Calculated properties

Calculations on NiCuAl$_2$ (P4/mmm) (uniaxial strain ε = +1% along [001]) with PET-OMat-S (machine-learned potential) yield an elastic strain energy of 0.231 meV per atom and a uniaxial stress (tension positive) of 0.569 GPa.

Calculations on W2MoSi6 (C222) (+2.4% uniaxial strain along [100], other dimensions held) with GGA-PBE yield an elastic strain energy of 9.436 meV per atom and a uniaxial stress (tension positive) of 9.050 GPa.

With r²SCAN, we obtain for TiO$_2$ (P3$_2$21) (uniaxial [1$\bar{1}$00] strain of +1.6%, laterally clamped) an elastic strain energy of 1.284 meV per atom and a uniaxial stress (tension positive) of 1.667 GPa.

With optB88-vdW, we obtain for BN (P6$_3$/mmc) ((0001) plane strained biaxially by +3.6%, remaining dimensions unchanged) an elastic strain energy of 71.05 meV per atom and an average in-plane stress (σ$_{xx}$ + σ$_{yy}$)/2 (tensile > 0) of 32.56 GPa.

Calculations on MoSiC$_2$ (P6$_3$mc) (uniaxial strain ε = +2% along [0001]) with PET-OMat-S (machine-learned potential) yield an elastic strain energy of 4.447 meV per atom and a uniaxial stress (tension positive) of 5.768 GPa.

Calculations on MgSnN2 (R3m) (+3% uniaxial strain along [0001], other dimensions held) with GGA-PBE yield an elastic strain energy of 8.215 meV per atom and a uniaxial stress (tension positive) of 6.043 GPa.

With PET-MAD-S 1.6 (machine-learned potential), we obtain for SnSi$_3$ (P3m1) (uniaxial [1$\bar{1}$00] strain of +3.6%, laterally clamped) an elastic strain energy of 11.49 meV per atom and a uniaxial stress (tension positive) of 4.309 GPa.

Calculations on Fe$_3$CdSn (R3m) ((0001) plane strained biaxially by +1.5%, remaining dimensions unchanged) with PET-OMat-S (machine-learned potential) yield an elastic strain energy of 4.870 meV per atom and an average in-plane stress (σ$_{xx}$ + σ$_{yy}$)/2 (tensile > 0) of 3.127 GPa.

Calculations on RuAl$_2$ (I4/mmm) (biaxial ε$_∥$ = -1%, (001) plane) with optB88-vdW yield an elastic strain energy of 2.681 meV per atom and an average in-plane stress (σ$_{xx}$ + σ$_{yy}$)/2 (tensile > 0) of -3.060 GPa.

With SevenNet-l3i5 (machine-learned potential), we obtain for Ge7Sn (P3m1) (+3% biaxial strain in the (0001) plane, other dimensions held) an elastic strain energy of 15.88 meV per atom and an average in-plane stress (σ$_{xx}$ + σ$_{yy}$)/2 (tensile > 0) of 3.164 GPa.

Calculations on CuAu-ordered Ga2AsSb (P-4m2) (-1.2% biaxial strain in the (001) plane) with r2SCAN+SOC yield an elastic strain energy of 2.503 meV per atom and an average in-plane stress (σ$_{xx}$ + σ$_{yy}$)/2 (tensile > 0) of -1.320 GPa.

With WC, we obtain for Cs2SnI6 (Fm-3m) (-2% biaxial strain in the (001) plane) an elastic strain energy of 2.220 meV per atom and an average in-plane stress (σ$_{xx}$ + σ$_{yy}$)/2 (tensile > 0) of -0.534 GPa.

Calculations on AgBiS$_2$ (R$\bar{3}$m) (uniaxial strain ε = +3.6% along [11$\bar{2}$0]) with CHGNet 0.3.0+D3(BJ) (machine-learned potential) yield an elastic strain energy of 1.444 meV per atom and a uniaxial stress (tension positive) of 0.562 GPa.

With PET-OMat-S (machine-learned potential), we obtain for Zn$_4$S$_3$Se (Pm) (uniaxial strain ε = +0.75% along [001]) an elastic strain energy of 0.287 meV per atom and a uniaxial stress (tension positive) of 0.607 GPa.

With DFT-LDA, we obtain for ReO3-type AlF$_3$ ((001) plane strained biaxially by +2%, remaining dimensions unchanged) an elastic strain energy of 10.12 meV per atom and an average in-plane stress (σ$_{xx}$ + σ$_{yy}$)/2 (tensile > 0) of 6.864 GPa.

With PET-MAD-S 1.6 (machine-learned potential), we obtain for CuO (P4$_2$/mmc) ((001) plane strained biaxially by +1.6%, remaining dimensions unchanged) an elastic strain energy of 4.631 meV per atom and an average in-plane stress (σ$_{xx}$ + σ$_{yy}$)/2 (tensile > 0) of 4.252 GPa.

Calculations on wurtzite InAs (P63mc) (-1.2% biaxial strain in the (11-20) plane) with SevenNet-l3i5 (machine-learned potential) yield an elastic strain energy of 2.199 meV per atom and an average in-plane stress (σ$_{xx}$ + σ$_{yy}$)/2 (tensile > 0) of -0.994 GPa.

Calculations on SnGe$_2$Si$_3$N$_8$ (C2) (biaxial ε$_∥$ = -2%, (001) plane) with GGA-PBEsol yield an elastic strain energy of 12.17 meV per atom and an average in-plane stress (σ$_{xx}$ + σ$_{yy}$)/2 (tensile > 0) of -8.834 GPa.

Calculations on CaFeSi$_2$O$_6$ hedenbergite (uniaxial [001] strain of -2.25%, laterally clamped) with PET-OMat-S (machine-learned potential) yield an elastic strain energy of 3.591 meV per atom and a uniaxial stress (tension positive) of -4.399 GPa.

With r²SCAN, we obtain for BeCd$_4$Se$_2$Te$_3$ (Cm) (uniaxial strain ε = -2% along [001]) an elastic strain energy of 1.244 meV per atom and a uniaxial stress (tension positive) of -0.607 GPa.

With r²SCAN, we obtain for SnSi$_4$Ge$_{11}$ (Pm) (biaxial ε$_∥$ = +1%, (010) plane) an elastic strain energy of 2.269 meV per atom and an average in-plane stress (σ$_{xx}$ + σ$_{yy}$)/2 (tensile > 0) of 1.746 GPa.

With PET-OMAD-S (machine-learned potential), we obtain for ZrTi$_3$Si$_8$ (C222) ((001) plane strained biaxially by +1.5%, remaining dimensions unchanged) an elastic strain energy of 6.935 meV per atom and an average in-plane stress (σ$_{xx}$ + σ$_{yy}$)/2 (tensile > 0) of 4.952 GPa.

With GGA-PBE, we obtain for SnGeSb$_2$Te$_5$ (Cm) (uniaxial [001] strain of +2%, laterally clamped) an elastic strain energy of 1.176 meV per atom and a uniaxial stress (tension positive) of 0.636 GPa.

With PET-MAD-S 1.6 (machine-learned potential), we obtain for AuIn$_2$Sn$_2$Sb (R3m) ((0001) plane strained biaxially by +2.4%, remaining dimensions unchanged) an elastic strain energy of 8.138 meV per atom and an average in-plane stress (σ$_{xx}$ + σ$_{yy}$)/2 (tensile > 0) of 1.861 GPa.

Calculations on β-NaFeO2-type ZnGeN$_2$ (biaxial ε$_∥$ = -1.5%, (100) plane) with PET-OMat-S (machine-learned potential) yield an elastic strain energy of 5.675 meV per atom and an average in-plane stress (σ$_{xx}$ + σ$_{yy}$)/2 (tensile > 0) of -5.225 GPa.

With PET-OMAD-S (machine-learned potential), we obtain for NbW$_2$IrO$_8$ (Cmmm) (+2.25% [100]/[010] shear strain) an elastic strain energy of 0.238 meV per atom and a shear stress σ$_s$ of 0.596 GPa.

Calculations on BaSb2O6 (P-31m) (-0.8% biaxial strain in the (0001) plane) with SevenNet-0 (machine-learned potential) yield an elastic strain energy of 1.491 meV per atom and an average in-plane stress (σ$_{xx}$ + σ$_{yy}$)/2 (tensile > 0) of -1.837 GPa.

With GGA-PBE, we obtain for KBiHf2O6 (Pmm2) (+1.5% uniaxial strain along [010]) an elastic strain energy of 1.798 meV per atom and a uniaxial stress (tension positive) of 2.792 GPa.

Calculations on ScAlO$_3$ (R3c) (biaxial ε$_∥$ = +0.8%, (0001) plane) with PET-MAD-S 1.6 (machine-learned potential) yield an elastic strain energy of 1.880 meV per atom and an average in-plane stress (σ$_{xx}$ + σ$_{yy}$)/2 (tensile > 0) of 3.861 GPa.

With PET-OMAD-S (machine-learned potential), we obtain for InGaSe2 (I222) (+0.75% biaxial strain in the (001) plane) an elastic strain energy of 0.577 meV per atom and an average in-plane stress (σ$_{xx}$ + σ$_{yy}$)/2 (tensile > 0) of 0.499 GPa.

Calculations on MnFeAlSb (P2$_1$) (uniaxial strain ε = +3% along [001]) with SevenNet-0 (machine-learned potential) yield an elastic strain energy of 3.818 meV per atom and a uniaxial stress (tension positive) of 2.942 GPa.

Calculations on Sn$_2$S$_3$O$_{12}$ (R$\bar{3}$) ((0001) plane strained biaxially by -3%, remaining dimensions unchanged) with rev-vdW-DF2 yield an elastic strain energy of 8.411 meV per atom and an average in-plane stress (σ$_{xx}$ + σ$_{yy}$)/2 (tensile > 0) of -2.814 GPa.